δ-TiH2 (Fm-3m), (110) surface, 4.6 Å film by AM05 => work function 2.8 eV
LuS (P6₃/mmc), (101̄0) surface, 15.7 Å film by vdW-DF2 => work function 3.4 eV
Mo₂W₃ (C2/m), (0 0 1) surface, 5.0 Å film by PBEsol => work function 3.9 eV
NiCoHfSi₂ (I4̄m2), (1 0 0) surface, 5.5 Å film by PBEsol => work function 4.7 eV